## PdIn in Pm3̄m, cubic, Be on the Pd site (Be_Pd), 1 in every 16 substituted
r2SCAN meta-GGA results
N(E) within ~0.4 eV of EF: 0.311 states/eV per atom

## Mn2Al5 in R-3m, Cr substituting for Mn, 1 in 8
HSE06 hybrid DFT results
N(E) within ~0.4 eV of EF: 0.289 states/eV per atom

## trigonal BaSi₂
rev-vdW-DF2 results
N(E) within ~0.4 eV of EF: 0.264 states/eV per atom

## Mg₂AuIn in P4/mmm, tetragonal, neutral B interstitial (Bᵢ), supercell of 32 atoms
r2SCAN meta-GGA results
N(E) within ~0.4 eV of EF: 0.318 states/eV per atom

## Ti₂Rh₄Ni₂B in I4/mmm, tetragonal, Hf on the Ti site (Hf_Ti), 1 in every 8 substituted
HSE06 hybrid DFT results
N(E) within ~0.4 eV of EF: 0.444 states/eV per atom

## TiMoSe₃Te in P3m1, trigonal
optB88-vdW results
N(E) within ~0.4 eV of EF: 0.401 states/eV per atom

## TaC in P6₃/mmc, hexagonal, neutral O interstitial (Oᵢ), supercell of 36 atoms
r2SCAN meta-GGA results
N(E) within ~0.4 eV of EF: 0.343 states/eV per atom

## Pu2Ir3Rh3B4 in P6/mmm, neutral B vacancy (next to 6 Ir), 24-atom cell
DFT-LDA results
N(E) within ~0.4 eV of EF: 1.152 states/eV per atom
spin polarization near the Fermi level: 73.91 %
total magnetic moment per cell: 20.52 μ_B
largest on-site spin moment: 4.788 μ_B

## CsZn₄PAs₂ in P4/mmm, tetragonal
N12 results
N(E) within ~0.4 eV of EF: 0.092 states/eV per atom

## ZrSnS₃Te in P3m1, trigonal
r²SCAN+D3(BJ) results
N(E) within ~0.4 eV of EF: 0.131 states/eV per atom

## TiAuAl₂ in P4/mmm, tetragonal, Zr on the Ti site (Zr_Ti), x_Zr = 12.5%
r2SCAN meta-GGA results
N(E) within ~0.4 eV of EF: 0.436 states/eV per atom

## Sr₂Pt₄CuAl₃ in P4̄m2, tetragonal, Li on the Cu site (Li_Cu), 1 in every 4 substituted
HSEsol results
N(E) within ~0.4 eV of EF: 0.372 states/eV per atom

## SrNi₄SbAs₂ in P4/mmm, tetragonal, neutral Sr self-interstitial (Srᵢ), supercell of 32 atoms
HSEsol results
N(E) within ~0.4 eV of EF: 0.554 states/eV per atom

## Ba₈Sr₂Ca in P1̄, triclinic, neutral Ba vacancy (V_Ba) (next to 7 Ba and 1 Sr), supercell of 33 atoms
HISS results
N(E) within ~0.4 eV of EF: 1.310 states/eV per atom

## Ni₃Ag₃Sn₂ in Pmm2, orthorhombic, neutral Ni vacancy (V_Ni) (site 1 of 2), supercell of 32 atoms
GGA-PBEsol results
N(E) within ~0.4 eV of EF: 0.594 states/eV per atom

## Nb₂MoSi₂ in P4/mbm, tetragonal, neutral Nb-on-Mo antisite (Nb_Mo), supercell of 30 atoms
r²SCAN+SOC results
N(E) within ~0.4 eV of EF: 0.570 states/eV per atom

## Ti₄Al₇Ge in P1̄, triclinic, small pair separation
HSE06 hybrid DFT results
N(E) within ~0.4 eV of EF: 0.380 states/eV per atom

## MgRhCuSn in F-43m, In substituting for Sn, 25% In
BEEF-vdW results
remark: doubtful
N(E) within ~0.4 eV of EF: 0.388 states/eV per atom

## Sc2Hf2Zr in R-3m
r2SCAN meta-GGA results
N(E) within ~0.4 eV of EF: 1.409 states/eV per atom

## ZrTiAu₆ in C2/m, monoclinic, Na on the Zr site (Na_Zr), 1 in every 4 substituted
HSE06 hybrid DFT results
N(E) within ~0.4 eV of EF: 0.447 states/eV per atom

## V₆IrAu in Pm3̄, cubic, neutral B interstitial (Bᵢ), supercell of 32 atoms
HSE06 hybrid DFT results
N(E) within ~0.4 eV of EF: 0.724 states/eV per atom

## Ca₄Mg₃ in R3̄, rhombohedral, neutral Ca vacancy (V_Ca) (next to 2 Ca and 6 Mg), supercell of 28 atoms
GGA-PBEsol results
N(E) within ~0.4 eV of EF: 0.919 states/eV per atom

## L10 FePt in P4/mmm, tetragonal, Sn on the Fe site (Sn_Fe), 1 in every 16 substituted
GGA-PBEsol results
N(E) within ~0.4 eV of EF: 0.743 states/eV per atom
spin polarization near the Fermi level: -37.36 %
total magnetic moment per cell: 48.31 μ_B
largest on-site spin moment: 2.941 μ_B

## Cu2ZnAl2 in P2/c, Ga substituting for Zn, 1 in 6
optB86b-vdW results
N(E) within ~0.4 eV of EF: 0.224 states/eV per atom

## MoCo3Si5 in I-4m2, neutral Co interstitial, 36-atom cell
r2SCAN meta-GGA results
N(E) within ~0.4 eV of EF: 0.217 states/eV per atom

## Ga₃Al₅N₇As in Cm, monoclinic, neutral Ga vacancy (V_Ga) (site 1 of 3), supercell of 32 atoms
revTPSS results
N(E) within ~0.4 eV of EF: 0.057 states/eV per atom

## ZnGa₃Al₁₂ in P4/mmm, tetragonal, neutral Al vacancy (V_Al) (site 1 of 5), supercell of 32 atoms
r²SCAN+D3(BJ) results
N(E) within ~0.4 eV of EF: 0.369 states/eV per atom

## V2W3Sn in Cmmm
DFT-LDA results
N(E) within ~0.4 eV of EF: 0.689 states/eV per atom

## La₂Pt₆Ga in C2/m, monoclinic
rMS-RPBEl results
N(E) within ~0.4 eV of EF: 0.387 states/eV per atom

## RuBi2O6 in C2/m, Te substituting for Bi (8-fold site), 1 in 8
GGA-PBEsol results
N(E) within ~0.4 eV of EF: 0.345 states/eV per atom

## ZrRhAl5 in P4/mmm, neutral Rh interstitial, 28-atom cell
HSE06 hybrid DFT results
N(E) within ~0.4 eV of EF: 0.225 states/eV per atom

## Zr₂AgAl in P4/mmm, tetragonal, neutral Al self-interstitial (Alᵢ), supercell of 32 atoms
r²SCAN+D3(BJ)-ATM results
N(E) within ~0.4 eV of EF: 0.673 states/eV per atom